Crystal	Symmetry	Case	Theory	Remark	Isotropic ¹¹B hyperfine coupling a [MHz]	Axial ¹¹B hyperfine coupling b (A∥ = a + 2b) [MHz]
h-BN	P63/mmc	Mg on B's site next to Mg on B's site, at the measured lattice, charge -1, spin 1/2, about C1 symmetry, nucleus: B with 3 N at 1.38 to 1.46 Å, 1.38 Å from the atom with the most spin	HSE06	this charge is never the stable one; in a test radical the isotropic part was over 25% off the all-electron value	-27.9	5.00